| formula | space group | theory | remark | DOS near EF (about ±0.2 eV) [states/eV per atom] | maximum spin magnetic moment on a single atom [Bohr magnetons] | max. abs. orbital moment on a single atom [Bohr magnetons] |
|---|---|---|---|---|---|---|
| U2Ir2Sn | P4/mbm, tetragonal | PBEsol+SOC | doubtful | 1.925 | 0.641 | 1.069 |